Computed values

Calculations on Sr2IrInN [P4/mmm] with r²SCAN yield a N(EF) of 0.59 per eV per atom.
With r²SCAN, we obtain for Sr2Pd6AuGe [C2/m] a N(EF) of 0.35 per eV per atom.
With r²SCAN, we obtain for EuNiGe3 [I4mm] a N(EF) of 0.42 per eV per atom.
Calculations on Nb4FeC2 [Cmcm] with r²SCAN yield a N(EF) of 0.44 per eV per atom.
With r²SCAN, we obtain for Rh4CuIn3 [P4/mmm] a N(EF) of 0.41 per eV per atom.
With r²SCAN, we obtain for Sc2Zr4In3C3 [C2/c] a N(EF) of 0.46 per eV per atom.
With r²SCAN, we obtain for Sr2MgRh3As4 [P-4m2] a N(EF) of 0.47 per eV per atom.
With r2SCAN+rVV10, we obtain for SrPtBi2 [Cmmm] a N(EF) of 0.17 per eV per atom.
With r²SCAN, we obtain for TiVRu2 [Fm-3m] a N(EF) of 0.72 per eV per atom.
With r²SCAN, we obtain for Li3Ag4Zn2 [P-3m1] a N(EF) of 0.30 per eV per atom.
With r²SCAN, we obtain for CuAlSi [F-43m] a N(EF) of 0.21 per eV per atom.
Calculations on Ba3Ag4Au4 [Immm] with r²SCAN yield a N(EF) of 0.31 per eV per atom.
Calculations on Sc2Cu2Ag [P4/mbm] with r²SCAN yield a N(EF) of 0.75 per eV per atom.
Calculations on Y4Rh7Sb6 [Im-3m] with r²SCAN yield a N(EF) of 0.47 per eV per atom.
With r²SCAN, we obtain for V6Mo5Rh [Immm] a N(EF) of 0.54 per eV per atom.
Calculations on Cu2AuGe4 [C2/m] with r²SCAN yield a N(EF) of 0.36 per eV per atom.
With r²SCAN, we obtain for NbVW14 [Cmmm] a N(EF) of 0.37 per eV per atom.
Calculations on Sr6Ga2N [P21/c] with r²SCAN yield a N(EF) of 0.17 per eV per atom.
Calculations on Ta2Ru3Pt2 [C2/m] with r²SCAN yield a N(EF) of 0.66 per eV per atom.
With r²SCAN, we obtain for BaRhSiN [P4/nmm] a N(EF) of 0.083 per eV per atom.
Calculations on BaPdSnBi [Cmcm] with r2SCAN+rVV10 yield a N(EF) of 0.37 per eV per atom.
Calculations on Hf4Co2Zn5 [P2/m] with r²SCAN yield a N(EF) of 0.56 per eV per atom.
Calculations on YbIrIn5 [P4/mmm] with r²SCAN yield a N(EF) of 0.37 per eV per atom.
With r²SCAN, we obtain for La2Pt15Ag2 [R-3m] a N(EF) of 0.69 per eV per atom.
With r²SCAN, we obtain for CoFeS4 [P2/m] a N(EF) of 0.19 per eV per atom.
With r²SCAN, we obtain for La2Pd3AlGe4 [P-4m2] a N(EF) of 0.36 per eV per atom.
Calculations on Ta2AuZn [Cmm2] with r²SCAN yield a N(EF) of 0.59 per eV per atom.
Calculations on CaPdPtIn [F-43m] with r²SCAN yield a N(EF) of 0.44 per eV per atom.
Calculations on Ti3Se3S [P63/m] with r²SCAN yield a N(EF) of 0.29 per eV per atom.
Calculations on ErZn3 [Pnma] with r²SCAN yield a N(EF) of 0.40 per eV per atom.
Calculations on La2In5Bi5 [C2/m] with r2SCAN+rVV10 yield a N(EF) of 0.41 per eV per atom.
Calculations on YNi2Al3 [Cmcm] with r²SCAN yield a N(EF) of 0.42 per eV per atom.